Computed values

ordered ZnS0.5Se0.5 in P3m1, No. 156, at 0.5 GPa / PBE+D3 / calculated smallest direct gap: 1.562 eV
Pb3SnHf2O9 in P4/mmm, No. 123 / DFT (PBEsol) / volume: 13.8 Å³/atom
Al4Ga3P5As2 in R3m, No. 160 / PET-OMat-S (machine-learned potential) / volume: 21.6 Å³/atom
TiWO5 in I4mm / CHGNet 0.3.0 (machine-learned potential) / lowest optical phonon at the zone centre (negative if imaginary): -78.47 cm⁻¹